Simulation summary

Q: What does r2SCAN give for O_i point defect near the interface of a-Al₂O₃ on a-InGaZn₄O₇ (0.1 Å into the amorphous Al₂O₃ from interface 1, bonded to 2 O in charge +2 and to 2 Al + 3 Zn in charge -2, EF at the VBM of amorphous InGaZn₄O₇, vs. O₂ molecules) (remark: one site in one model; includes a wider rearrangement of the stack; the defect moves or rebonds away from this site; not converged with the cell's size; not checked against measurements)?
A: The formation energy, charge state -2 is 1.98 eV.

Q: What does HSE06 give for interstitial Cr in Ga3AlP4 [P-43m] (an ordered alloy) (remark: a lower state may be missing; a less sure level; less sure for a partly filled d or f shell; a charge may not be stable; this method missed its lab check)?
A: The E(2+/+) - E_VBM is 0.11 eV and the E_CBM - E(2+/+) is 2.17 eV.

Task: estimate the HSE06 result for O vacancy with added N near the amorphous Al₂O₃/amorphous InGa₃Zn₂O₈ interface (within non-crystalline Al₂O₃, 5.2 Å from interface no. 1) (remark: one site in one model; includes a wider rearrangement of the stack; this method missed its lab check).
Answer: +3/+1 trap level above the valence band edge of amorphous InGa₃Zn₂O₈ 1.77 eV and +2/0 trap level above the valence band edge of amorphous InGa₃Zn₂O₈ 1.73 eV

Q: What does r2SCAN+rVV10 give for the reaction O-H* + O-Sn(OH)3* → (O)2Sn(OH)2* + H2O (condensation; following O-H* + SnCl4 → O-SnCl3* + HCl and then O-SnCl3* + H2O → O-SnCl2(OH)* + HCl and then O-SnCl2(OH)* + H2O → O-SnCl(OH)2* + HCl and then O-SnCl(OH)2* + H2O → O-Sn(OH)3* + HCl; the grafted Sn is bonded to one O and one OH of the surface) on SiO₂ (amorphous, OH coverage 4.1 nm⁻²) (1.45 nm² supercell) (remark: one patch of a glass that a learned potential made)?
A: The saddle-point distance R(H···O) of the bond formed in the reaction is 1.35 Å, the saddle-point distance R(Sn···O) of the bond formed in the reaction is 2.16 Å, the TS bond length of the scissile O-H bond is 1.12 Å, the TS bond length of the scissile Sn-O bond is 2.07 Å and the lower bound for the imaginary frequency ν‡ at the saddle point is 612 cm⁻¹.

Task: estimate the ωB97M-V/SMD//B3LYP-D4 result for Si–N bond scission by N(CH₃)₄⁺/OH⁻ in water for the Si(OH)₃-NHSi(OH)₃ cluster model of silicon nitride (3 additional explicit water molecules, 1 M preassociated etchant, associative pathway) (remark: this method missed its lab check).
Answer: ΔG of the reactant complex vs. separated reactants (25 °C) -30.3 kJ/mol, G(TS1) − G(separated reactants) for Si–O bond formation with H transfer at 25 °C 14.1 kJ/mol, ΔG of the first intermediate (adduct) vs. separated reactants at 25 °C 1.5 kJ/mol, free energy of the hydrogen-transfer transition state TS2 with respect to the isolated reactants at 25 °C 25.0 kJ/mol, relative free energy at 25 °C of the adduct formed as the second intermediate, with the sum of the isolated reactants set to zero -25.7 kJ/mol and relative Gibbs energy of TS3 (Si-N scission, 25 °C, separated reactants = 0) -19.8 kJ/mol

Task: estimate the HSE06 on r2SCAN geometries result for an O atom (bonded to 2 Ga; 2.85 Å from the defect) at an O vacancy holding one H (charge -1; as H on metal; the missing O was bonded to 3 Ga; nearest metals Ga at 1.8 Å, Ga at 1.8 Å, Ga at 2.0 Å, Ga at 3.3 Å and Ga at 3.6 Å) in indium gallium oxide (amorphous, 1 In per 5 Ga) (remark: such values missed their lab check; a learned potential made the glass; metals trap two of the electrons, and in HSE06 such forms are almost never as stable as charge +1).
Answer: ¹⁷O quadrupole coupling constant (C_Q) -7.14 MHz

Task: estimate the HSE06 result for oxygen-site fluorine complexed with oxygen-site nitrogen in C-type Y₂O₃ (charge -1, spin 1/2, about C1 symmetry, nucleus: F with 4 Y at 2.30 to 2.46 Å, part of the defect, 2.32 Å from the atom with the most spin) (remark: this charge is never the stable one; in a test radical the isotropic part was over 25% off the all-electron value).
Answer: ¹⁹F isotropic hfc constant 222 MHz and anisotropic ¹⁹F hyperfine constant b (A∥ = a + 2b) 29.2 MHz

Q: What does HSE06 give for silicon-site chromium in sinoite (Si₂N₂O) (net magnetization 3 μB (q = -1), 4 μB (q = -2)) (remark: such barriers missed their lab check, and real ones can be far lower)?
A: The classical barrier for electron capture at charge state -1 (configuration-coordinate diagram) is 0.10 eV and the Eb (Marcus), electron capture, q = -1 is 0.08 eV.

Task: estimate the r2SCAN result for antimony diffusion via vacancies in NiAl [Pm3̄m] (initial configuration Sb on Ni site plus V(Ni), ground-state pair has Sb shifted to the Al site) (remark: not checked against measurements; an upper bound; activation energies built on it missed their lab check).
Answer: barrier to long-range 3D migration 2.59 eV and maximum saddle-point energy of the dopant-moving jumps, with the lowest dopant–vacancy pair as zero 1.42 eV

Task: estimate the HISS result for Ru on Cd's site in zinc-blende CdTe [F-43m] (net spin 0 μB at charge +2 and 1 μB at charge +1) (remark: such values missed their lab check).
Answer: PL FWHM (0 K, electron capture, initial charge +2) 0.13 eV

Task: estimate the optB86b-vdW on r2SCAN geometries result for Pd on Ti's site in TiAlN2 [I41/amd] (an ordered alloy) (remark: not checked against measurements).
Answer: heat of solution of palladium (references: bulk Pd and bulk Ti) 6.09 eV

Q: What does r2SCAN on HSE06 geometries give for oxygen-site fluorine complexed with aluminum-site gallium in θ-Al₂O₃ [C2/m] (charge 0, spin 1/2, on the Al site with 4 O at a mean 1.77 Å and the O site with 3 Al at a mean 1.83 Å, about Cs symmetry, nucleus: O with 1 Ga at 1.89 Å and 3 Al at 1.89 to 1.92 Å, 1.89 Å from the atom with the most spin) (remark: this charge is never the stable one; in a test radical the isotropic part was over 25% off the all-electron value)?
A: The ¹⁷O isotropic hyperfine coupling constant is -132 MHz and the uniaxial hyperfine constant b of the oxygen-17 nucleus (A∥ = a + 2b) is -14.7 MHz.

Task: estimate the r2SCAN+rVV10 on r2SCAN geometries result for one impact of a neutral 5 eV O atom on β-phase Si₃N₄(0001), clean and reconstructed (incident along the normal, aimed at a point 0.1 Å from the highest Si atom, on a line that passes 0.10 Å from Si 0.6 Å below the top and 1.66 Å from N at the top, slab at 0 K, at the moment of the greatest force on the projectile) (remark: not checked against measurements; one trajectory, not a mean).
Answer: potential energy change ΔE_pot from the resting slab and far-off projectile 3.33 eV

Task: estimate the LAK on r2SCAN geometries result for a Zn atom (bonded to 4 O; 2.40 Å from the defect) at interstitial H (charge -1; as a hydroxyl; nearest metals Zn at 2.4 Å, Zn at 2.4 Å, Zn at 2.4 Å, Zn at 2.6 Å and Zn at 2.7 Å) in amorphous In-Zn oxide (In:Zn = 1:5) (remark: such values missed their lab check; a learned potential made the glass; metals trap two of the electrons, and in HSE06 such forms are almost never as stable as charge +1; includes a lasting rearrangement of the glass; the sign means little, as η is near 1).
Answer: ⁶⁷Zn quadrupole coupling constant (C_Q) 23.3 MHz

Task: estimate the rev-vdW-DF2 result for the elementary step MoBr₄* → MoBr₃* + Br* on the Si termination of Mo₃Si(110) at 7.4 nm⁻² Cl precoverage (surface cell area 1.35 nm²) (remark: this method missed its lab check on clean surfaces' barriers; the layer rearranges into a higher form than its reference, and a lower one may exist).
Answer: activation energy (Ea) relative to the adsorbed reactant state 0.36 eV

Q: What does r2SCAN give for an additional S atom in a-Ta₂N (in one cell, at the highest saddle of the easiest endless path, with nearby atoms Ta 2.25, Ta 2.34, Ta 2.38, Ta 2.44, Ta 2.53, Ta 2.78 Å away, without zero-point energy) (remark: not checked against measurements; an unconverged hop may be higher; for H in metallic glasses such barriers are mostly above the measured ones; a learned potential made the glass)?
A: The permeation activation energy (per atom, referenced to gas-phase triplet S₂) is 0.79 eV.